Computed values

Compound & Space group & Case & Functional & Remark & Surface energy σ [J/m^2] \\
\hline
monoclinic Cu2HfS2Se(001) surface & C2/m & thickness t = 6.6 Å & SevenNet-0 (machine-learned potential) & - & 0.3 \\
AlB3As4 & R3m & (11-20) surface, 3.5 Å film & r2SCAN & - & 0.7 \\
rhombohedral Pd3AuSn2Sb6(0001) surface & R-3 & thickness t = 7.5 Å & HSE06 & doubtful: it includes the strain energy of another functional's geometry & 0.9 \\
monoclinic Rb2HOBr(010) surface & P21/m & thickness t = 6.6 Å & PBEsol & - & 0.2 \\
BaCaGe & Pnma & (100) surface, 8.5 Å film & HSE06 & doubtful: it includes the strain energy of another functional's geometry & 0.9 \\
TiIn3 & I4/mmm & (100) surface, 8.3 Å film & HSE06 & doubtful: it includes the strain energy of another functional's geometry & 1.1 \\
monoclinic Li3OsO4(010) surface & C2/m & thickness t = 7.2 Å & r2SCAN+D3(BJ) & not the ground state; doubtful: it includes the strain energy of another functional's geometry & 1.4 \\
orthorhombic MoReS2Te2(110) surface & Imm2 & thickness t = 15.0 Å & r2SCAN & - & 0.5 \\